With PBEsol, we obtain for SSeTe₂Zn₄ (I4̄2m, tetragonal) a hole mass (harmonic mean over directions) of 0.211 m_e, a shear modulus (Hill average) of 26.99 GPa, a Young's modulus (Hill average) of 70.32 GPa, an elastic constant C11 of 82.95 GPa, an elastic constant C12 of 48.16 GPa and an elastic constant C13 of 47.67 GPa.
Calculations on SbScSe$_3$ (P2$_1$/m) with vdW-DF-C09 yield a hole mass (harmonic mean over directions) of 0.662 m_e.
Calculations on CdCsLiSe$_2$ (I-4m2) with HSE12s yield a hole mass (harmonic mean over directions) of 0.638 m_e.
With r²SCAN+rVV10, we obtain for Na3AgAu2C6 (C2/m) a hole mass (harmonic mean over directions) of 0.808 m_e and an energy of mixing from NaAgC2 and NaAuC2 in the P4/mmm structure of -2.436 meV/atom.
Calculations on Bi5SbS9 (Cm) with r²SCAN+D3(BJ) yield a hole mass (harmonic mean over directions) of 0.832 m_e.
Calculations on HgKTeTl (F-43m) with r2SCAN yield a hole mass (harmonic mean over directions) of 1.064 m_e.
Calculations on AgBr$_4$H$_2$Rb (I222) with HSE06 (remark: doubtful) yield a hole mass (harmonic mean over directions) of 1.757 m_e.
Calculations on Na2ScSbSe4 (P2/m) with PBEsol (remark: doubtful) yield a hole mass (harmonic mean over directions) of 0.326 m_e.
With PBEsol, we obtain for CaO$_3$Pd (Cmcm) a hole mass (harmonic mean over directions) of 2.123 m_e.
With SCAN+rVV10, we obtain for Ag$_2$Cl$_3$Rb (Immm) a hole mass (harmonic mean over directions) of 1.117 m_e.
With r²SCAN+rVV10, we obtain for Nb$_2$O$_{11}$W$_2$ (R-3m) (remark: doubtful) a hole mass (harmonic mean over directions) of 2.427 m_e.
Calculations on Be$_2$Cd$_2$STe$_3$ (Pmm2) with PBEsol yield a hole mass (harmonic mean over directions) of 0.263 m_e.
Calculations on a two-dimensional crystal of 2H-S$_2$W (P6$_3$/mmc) (3 layers) with r²SCAN+rVV10 yield a hole mass (harmonic mean over directions) of 0.735 m_e.
With r2SCAN, we obtain for Ag$_2$Ba$_2$CaS$_4$ (C2/m) a hole mass (harmonic mean over directions) of 0.656 m_e.
With r²SCAN+D3(BJ)-ATM, we obtain for a sheet of CdI2 (R-3m) (4 layers) a hole mass (harmonic mean over directions) of 1.469 m_e.
Calculations on Al$_3$C$_6$Ga$_5$ (Pm) with LDA yield a hole mass (harmonic mean over directions) of 0.477 m_e and a median energy of the optical transitions of 4.945 eV.
With rev-vdW-DF2, we obtain for HfMo2O8 (P-3m1) a hole mass (harmonic mean over directions) of 3.295 m_e.
Calculations on Li$_2$MgS$_2$Se$_2$Si (C2) with TASK yield a hole mass (harmonic mean over directions) of 1.472 m_e.
Calculations on CaCdO$_7$V$_2$ (C2) with PBEsol (remark: doubtful: two programs disagree under PBEsol) yield a hole mass (harmonic mean over directions) of 3.069 m_e.
With PBEsol, we obtain for Cd$_6$S$_2$SeTe$_3$ (Cm) a hole mass (harmonic mean over directions) of 0.131 m_e.
With rVV10, we obtain for Pd$_3$S$_8$V$_2$ (P-3m1) a hole mass (harmonic mean over directions) of 1.108 m_e, a shear modulus (Hill average) of 8.36 GPa, a Young's modulus (Hill average) of 21.92 GPa, an elastic constant C11 of 31.14 GPa and an elastic constant C12 of 14.92 GPa.
With r2SCAN, we obtain for S$_3$SeSn$_2$ (Cm) (remark: doubtful) a hole mass (harmonic mean over directions) of 0.598 m_e.
Calculations on F$_6$InTiTl (Cm) with r2SCAN yield a hole mass (harmonic mean over directions) of 2.270 m_e.
With LDA, we obtain for a two-dimensional crystal of SbSe$_2$ (C2/m) (1 layer) a hole mass (harmonic mean over directions) of 0.282 m_e.
With r²SCAN+D3(BJ), we obtain for SSe$_3$Si$_2$ (C2/m) a hole mass (harmonic mean over directions) of 1.694 m_e.
With PBEsol, we obtain for Ba6HfZr3O14 (Amm2) (remark: doubtful) a hole mass (harmonic mean over directions) of 1.429 m_e.
With mTASK, we obtain for CdZnSe2 (Pmn21) a hole mass (harmonic mean over directions) of 0.339 m_e.
Calculations on Bi3SbSe2Te4 (Pm) with r²SCAN+D3(BJ) yield a hole mass (harmonic mean over directions) of 0.168 m_e and an energy of mixing from Sb2SeTe2 and Bi2SeTe2 in the R-3m structure of 1.944 meV/atom.
Calculations on MgHgTe2 (P3m1) with TM yield a hole mass (harmonic mean over directions) of 0.173 m_e.
Calculations on scheelite-type O$_4$ScV with HSE06 (remark: doubtful) yield a hole mass (harmonic mean over directions) of 1.859 m_e.
Calculations on CdHg2SeTe2 (C2) with PBEsol yield a hole mass (harmonic mean over directions) of 0.594 m_e.
Calculations on Os4Si3Ge (R3) with PBEsol yield a hole mass (harmonic mean over directions) of 1.036 m_e, a shear modulus (Hill average) of 81.12 GPa, a Young's modulus (Hill average) of 217.3 GPa, a highest zone-centre vibration of the computed cell of 471.0 cm⁻¹, a median energy of the optical transitions of 2.614 eV and an energy of mixing from OsGe and OsSi in the P213 structure of 9.782 meV/atom.